Calculated properties

Within transition-state theory on r²SCAN+rVV10, dicarbonyl(cyclopentadienyl)(ethyl)ruthenium adsorbed on methylated amorphous SiO2 with 2.8 × 10¹⁴ Si-CH3/cm² and 1.4 × 10¹⁴ OH/cm² (SiOCH model) (1.45 nm² cell) (remark: not checked against measurements; one patch of a glass that a learned potential made; the slab may have a lower form) is found to have an Arrhenius activation energy for molecular desorption (250 °C) of 0.65 eV, a log10(A_des / s⁻¹) for molecular desorption at 250 °C of 18.4, a log10[k_des,mol (s⁻¹)] at 150 °C of 10.6, a log10[k_des,mol (s⁻¹)] at 250 °C of 12.1 and a log10[k_des,mol (s⁻¹)] at 350 °C of 13.1.
Within r²SCAN+rVV10, Ca-substituted perovskite SrTiO3 (7 Ca on Sr sites per 8 formula units) (one quasi-random cell, stress-free, space group Pm) (remark: not checked against measurements) is found to have an average distance from Ca to its bonded neighbors of 2.484 Å, a smallest nearest-neighbor distance around Ca of 2.329 Å, an effective coordination number of Ca of 7.9, a maximum displacement d_max of Ca from its ideal site of 0.26 Å, an average distance from Sr to its bonded neighbors of 2.588 Å and a smallest nearest-neighbor distance around Sr of 2.423 Å.
Within ωB97X-D3(BJ), gaseous OsH (name: osmium monohydride) is found to have a distance between the osmium and hydrogen atoms of 1.587 Å.
The point defect Tc_Si in diamond cubic Si (in its lowest form at each charge) was studied in HSE06, where its formation enthalpy change ΔHf of the defect (q = -1, EF = E_VBM) at -1.5% hydrostatic volumetric strain equals -4 meV, its formation enthalpy change ΔHf of the defect (q = -1, EF = E_VBM) at +1.5% hydrostatic volumetric strain equals 3 meV, its formation energy shift for q = -1 at EF = EV under -2% in-plane biaxial strain on (001), energetically preferred orientation equals -115 meV, its formation energy shift for q = -1 at EF = EV under +2% in-plane biaxial strain on (001), energetically preferred orientation equals -171 meV, its formation energy at -1% strain under [110] uniaxial stress relative to the unstrained crystal, charge state -1, energetically most favourable orientation, Fermi level at the valence band maximum equals -77 meV and its formation energy at +1% strain under [110] uniaxial stress relative to the unstrained crystal, charge state -1, energetically most favourable orientation, Fermi level at the valence band maximum equals -40 meV.
Within HSE06 (partly with r²SCAN force constants) + T-matrix and Boltzmann transport, interstitial Li in MgO (space group Fm-3m) (charge +1, no free-carrier scattering, 1e20 defects/cm³) (remark: the same calculation in r2SCAN missed its lab check on dopants that give free carriers; the defect's scattering is probably a little low) is found to have a ⟨τph-def⁻¹⟩ at 2 THz (IFC perturbation only) of 3.6 ns⁻¹, a ⟨τph-def⁻¹⟩ at 3 THz (IFC perturbation only) of 21 ns⁻¹, a ⟨τph-def⁻¹⟩ at 4 THz (IFC perturbation only) of 62 ns⁻¹, a ⟨τph-def⁻¹⟩ at 6 THz (IFC perturbation only) of 110 ns⁻¹, a ⟨τph-def⁻¹⟩ at 8 THz (IFC perturbation only) of 140 ns⁻¹ and a ⟨τph-def⁻¹⟩ at 12 THz (IFC perturbation only) of 190 ns⁻¹.
Within scalar-relativistic ωB97M-V, a neutral P atom interacting with a neutral Zn atom in vacuum (lowest electronic state found, head-on collision, by centre-of-mass energy) (remark: not checked against measurements) is found to have a distance of closest approach at 1000 eV of 0.4774 Å and a distance of closest approach at 3000 eV of 0.3189 Å.
Within LAK + Boltzmann transport with a constant mean free path, MgAlSi (space group Pnma) (r2SCAN structure, axes b < a < c) (remark: not checked against measurements) is found to have a three-axis average of the transverse orbital MR at a field-mean free path product of 100 T nm of 2.4 %, a three-axis average of the transverse orbital MR at a field-mean free path product of 1000 T nm of 53 %, a three-axis-averaged longitudinal orbital magnetoresistance at Bλ = 100 T·nm of 1.3 % and a three-axis-averaged longitudinal orbital magnetoresistance at Bλ = 1000 T·nm of 28 %.
An ordered monolayer of the carboxylic acid C3H6O2 (R-COOH → RCOO* + H*, R = ethyl, H* on a surface anion) on bare monoclinic HfO2(-111) substrate (4.58 molecules per nm², 2 per cell) was studied in optB88-vdW on rev-vdW-DF2 geometries (remark: not checked against measurements), where its per-molecule reaction energy ΔEr (from the uncoated surface and gaseous reactant, ΔEr < 0 favorable) equals -2.31 eV.
a neutral H atom interacting with a neutral Fe atom in vacuum (lowest electronic state found, spin-unrestricted) was studied in scalar-relativistic r²SCAN, where its number of spin-up minus spin-down electrons with the atoms 0.05 Å apart equals 3, its number of spin-up minus spin-down electrons with the atoms 0.07 Å apart equals 3, its number of spin-up minus spin-down electrons with the atoms 0.1 Å apart equals 3, its number of spin-up minus spin-down electrons with the atoms 0.125 Å apart equals 3, its number of spin-up minus spin-down electrons with the atoms 0.15 Å apart equals 3 and its number of spin-up minus spin-down electrons with the atoms 0.2 Å apart equals 3.
Within r2SCAN, H_i-Cl_O in baddeleyite (ZrO2) (charge 0, on the O site with 3 Zr at 2.05 to 2.16 Å) (remark: such values missed their lab check, which had only other elements) is found to have a defect-induced change in the 3d binding energy of one zirconium atom 2.0 Å from the center of the defect (initial-state model, relative to the perfect crystal) of -0.27 eV, a defect-induced change in the 3d binding energy of one zirconium atom 2.1 Å from the center of the defect (initial-state model, relative to the perfect crystal) of 0.33 eV, a defect-induced change in the 3d binding energy of one zirconium atom 2.6 Å from the center of the defect (initial-state model, relative to the perfect crystal) of 0.16 eV, a defect-induced change in the 3d binding energy of one zirconium atom 3.7 Å from the center of the defect (initial-state model, relative to the perfect crystal) of 0.07 eV, a defect-induced change in the 3d binding energy of one zirconium atom 4.1 Å from the center of the defect (initial-state model, relative to the perfect crystal) of 0.16 eV and a defect-induced change in the 3d binding energy of one zirconium atom 4.8 Å from the center of the defect (initial-state model, relative to the perfect crystal) of 0.18 eV.
Within rev-vdW-DF2, the reaction SiHOC(CH3)(CHC(CH3)(O))* → SiOC(CH3)(CHC(CH3)(O))* + H* on Cu(111) (remark: not checked against measurements) is found to have a ΔrE for separately adsorbed species of 0.19 eV.
a free-standing Hf0.5Zr0.5O2 slab (parent phase: antipolar orthorhombic Pbca, orientation: (100), cation layers: 4) (indexed on a 10.0 × 5.2 × 5.1 Å cell, Hf and Zr in alternate planes, bare) was studied in r²SCAN+rVV10 (remark: not checked against measurements), where its mean cation–anion bond length in cation layer 1 (numbered from the surface, average of the two faces) equals 2.080 Å and its mean cation–anion bond length in cation layer 2 (numbered from the surface, average of the two faces) equals 2.139 Å.
An O atom (bonded to 1 In and 2 Zn; 1.83 Å from the defect) at an O vacancy (charge +2; the missing O was bonded to 2 In, 1 Ga and 1 Zn; nearest metals In at 2.4 Å, In at 2.5 Å, Zn at 2.5 Å, Ga at 2.9 Å and Ga at 3.4 Å) in amorphous InGaZnO4 (cooled at 3 K/ps) was studied in r2SCAN (remark: not checked against measurements; a learned potential made the glass; without the cell's charged background, about 0.2 eV higher per unit of positive charge; with the core hole its sign may differ), where its initial-state ΔBE(O 1s) vs. the O mean in the defect-free film equals -0.14 eV and its initial-state chemical shift of the O 1s XPS binding energy from the same atom's defect-free value equals 0.12 eV.
Within RPBE ΔSCF on r²SCAN+rVV10 geometries, a surface Mo atom (bonded to 2 O and 10 Mo, and to F of the adsorbate; 1.2 Å below the adsorbate-free surface's top heavy atom; one of 2 alike) beside reacted MoF6 (split into F4Mo (on Mo and O) and 2 × F (on Mo)) on p(2×1)-O/Mo(110) (0.5 ML, threefold hollow) (coverage 0.89 per nm²) (remark: its lab check passed, but had no case like this; other products may be lower) is found to have a Mo 3d5/2 BE (vs. EF, one-point calibration to experiment) of 228.34 eV and a Mo 3d5/2 BE shift from the substrate signal of 0.44 eV.
Within rev-vdW-DF2, the reaction cyclo[C(CH(CH3)2)CHCH2C(CH3)CHCH]* → cymene* + H* on Ru(10-15) (cymene: p-cymene) (remark: not checked against measurements) is found to have a ΔrE for separately adsorbed species of -0.49 eV.
Within RPBE//r²SCAN+rVV10, the ligand transfer F* + AlCl(CH3)2 → Cl* + AlF(CH3)2, which hands Cl to a top Al atom (originally bonded to 3 O and 3 F) on fluorinated α-Al2O3(0001), θ(F) = 15.3 nm⁻² (1.37 nm² cell) (remark: r2SCAN+rVV10 missed its lab check on barriers; a surface atom is also pulled from its site; the product has a lower form) is found to have a maximum energy climb along the path through desorption, from any state to a later one of 1.75 eV.
Within ωB97M-V//ωB97X-D3(BJ), the unimolecular decomposition W(CO)4(PH3)⁻ → PH3 + W(CO)4⁻ in vacuum (remark: not checked against measurements) is found to have an E_diss at 0 K of 1.40 eV.
A freestanding 1.53-nm-diameter nanowire oriented along the [110] direction of IrAl (space group Pm-3m) (58 atoms per repeat, as Al29Ir29, 300 K, current along the wire) was studied in RPBE on rescaled r²SCAN geometries (remark: not checked against measurements; functionals differ widely on its moments; its moments gain little, and may vanish with more k-points; the k-mesh may miscount a channel), where its conductance in the ballistic limit (Fermi energy shifted by -0.2 eV) equals 8.81 G₀, its conductance in the ballistic limit (Fermi energy shifted by -0.1 eV) equals 11.9 G₀, its conductance in the ballistic limit (Fermi energy shifted by +0.1 eV) equals 8.92 G₀ and its conductance in the ballistic limit (Fermi energy shifted by +0.2 eV) equals 6.18 G₀.
gaseous PhOMe (name: anisole) was studied in ωB97M-V//ωB97X-D3(BJ), where its first vertical ionization energy equals 8.32 eV and its adiabatic ionisation energy equals 8.07 eV.
H2 adsorbed on N-MoOF3* on amorphous Si3N4 (4.3 NH2 nm⁻², 4.3 NH nm⁻²) formed from MoOF4 and N-H* by HF elimination (1.16 nm² cell) was studied in transition-state theory on optB88-vdW//r²SCAN+rVV10 (remark: not checked against measurements; one patch of a glass that a learned potential made; the slab has a lower form), where its log10[k_des,mol (s⁻¹)] at 150 °C equals 12.8, its log10[k_des,mol (s⁻¹)] at 250 °C equals 12.8, its log10[k_des,mol (s⁻¹)] at 350 °C equals 12.9 and its log10[k_des,mol (s⁻¹)] at 450 °C equals 12.8.
Within transition-state theory on r²SCAN+rVV10 (no better than guessing on published processes), the initial uptake of MoCl5 after the inhibitor 3-hexyne (100 Pa; a layer with a one-molecule gap in each cell wherever it stays) on bare Mo(110) surface relative to amorphous SiO2 with 4.1 OH nm⁻² (precursor at 10 Pa) (remark: this method missed its lab check on sticking probabilities; first steps on ideal surfaces, not a film's selectivity; one patch of a glass that a learned potential made; the slab has a lower form; this approach missed its lab check on selectivity; uptake on Mo(110) may be too high; uptake on SiO2 may be too low) is found to have a base-10 logarithm of the uptake rate on Mo(110) relative to SiO2 at 250 °C of 1.0, a base-10 logarithm of the uptake rate on Mo(110) relative to SiO2 at 400 °C of 1.8 and a base-10 logarithm of the uptake rate on Mo(110) relative to SiO2 at 550 °C of 2.2.
Within ωB97M-V//ωB97X-D3(BJ), the electron-attachment-induced fragmentation of vapor-phase PtF5 into PtF4⁻ and neutral F (remark: not checked against measurements) is found to have a minimum energy thermochemically required for the reaction at 0 K of -4.07 eV.
interstitial Cl in amorphous Ga-Zn oxide (Ga:Zn = 5:1) (at a site where it rests at charge -1 as a chloride ion, with Cl bonded to Ga at 2.30 Å, Zn at 2.33 Å, Zn at 2.81 Å, Fermi level at the conduction band minimum, against ½Cl2) was studied in HSE06 (relaxed in HSE06) (remark: a learned potential made the glass; not checked against measurements; one site in one model; includes a lasting rearrangement of the glass), where its formation energy of the defect in the -1 charge state equals -0.86 eV.
F on O's site in amorphous In-Ga-Zn oxide (In:Ga:Zn = 2:1:2) (mean over sites) was studied in DD-PBE0 (remark: a learned potential made the glass; not checked against measurements), where its energy change on filling the oxygen vacancy from ½F2 (charge +2 before and +1 after, Fermi level at the conduction band edge, negative if favourable) equals -4.78 eV.
the Mo2Cl10 crystal (molecular crystal, space group P-1, 1 formula unit per primitive cell) was studied in r²SCAN+rVV10//rev-vdW-DF2 (remark: the same calculation in rev-vdW-DF2 missed its lab check on differences between like compounds; melting and decomposition are ignored; the crystal has an imaginary mode; the crystal's vibrations may need more k-points; the crystal's electronic state is unsure), where its log10 of the 25 °C saturation vapor pressure in Pa equals -1.4, its log10 of the 75 °C saturation vapor pressure in Pa equals 0.9, its log10 of the 125 °C saturation vapor pressure in Pa equals 2.7, its log10 of the 175 °C saturation vapor pressure in Pa equals 4.0 and its sublimation point at 1 Torr equals 381 K.
the gas-phase dissociative electron attachment e⁻ + Ta(NEt)Br3 → Ta(NEt)Br2 + Br⁻ was studied in ωB97M-V//ωB97X-D3(BJ) (remark: not checked against measurements), where its minimum energy thermochemically required for the reaction at 0 K equals 0.89 eV.
The band of the umbrella of CH3 bonded to N (mixed with the antisymmetric deformation of CH3 bonded to N; 6 modes per cell) at the reacting site after the step N-H* + Hf(NMe2)4 → N-Hf(NMe2)3* + HNMe2 on AlN(10-10) slab with a single H adsorbed on every top-layer N and a single NH2 on every top-layer Al (0.9 nm² cell) was studied in PBEsol (remark: the product may have lower forms), where its intensity-weighted harmonic frequency ΣI_iω_i/ΣI_i equals 1367 cm^-1.
aqueous [Ti(C6H6NO6)(OH)(H2O)] (distorted octahedral, singlet, ligand bound by 1 amine N and 3 carboxyl O; ligand, in any protonation state: nitrilotriacetate) was studied in B3LYP-D4/C-PCM with no outer waters, where its minimum Ti–O_carboxyl bond distance equals 1.924 Å, its longest bond distance between Ti and a carboxyl O of the ligand equals 1.929 Å, its r(Ti–N_amine) equals 2.342 Å, its titanium–hydroxide bond length equals 1.780 Å and its titanium–water bond length equals 2.115 Å.
a single Ta-for-Al substitution 2.5 Å under the mixed Al–Sc termination of Al3Sc(111) was studied in RPBE on rescaled rev-vdW-DF2 geometries (remark: the same calculation in rev-vdW-DF2 missed its lab check on pure metals), where its substitutional formation energy E_form (Ta supplied by solid tantalum, Al removed to solid aluminum) equals 1.18 eV and its energy of segregation from the corresponding site 4.9 Å deep to this site (negative if favorable) equals -0.12 eV.
A Zn atom (bonded to 4 O; 3.22 Å from the defect) at an O vacancy (charge 0; the missing O was bonded to 3 In; nearest metals In at 2.0 Å, In at 2.1 Å, In at 2.3 Å, In at 2.9 Å and Zn at 3.2 Å) in non-crystalline In–Ga–Zn oxide with [In]:[Ga]:[Zn] = 10:1:1 was studied in r2SCAN (remark: such values missed their lab check; a learned potential made the glass; it may ionize in a larger cell; the sign means little, as η is near 1), where its zinc-67 quadrupolar coupling C_Q equals 16.3 MHz and its EFG tensor asymmetry equals 0.97.
gaseous PGMEA (name: 1-methoxy-2-propyl acetate) was studied in B2GP-PLYP-D3(BJ)//ωB97X-D3(BJ) (remark: not checked against measurements; not a one-electron transition, so may not be a spectrum's first strong band; the ion is at best metastable), where its vertical photodetachment energy of the anion (loosely associated fragments) equals 4.13 eV.
Within ωB97M-V//ωB97X-D3(BJ), the gas-phase dissociation SnH(OH)2 → Sn(OH)2 + H (remark: not checked against measurements) is found to have a dissociation energy at 0 K of 0.91 eV.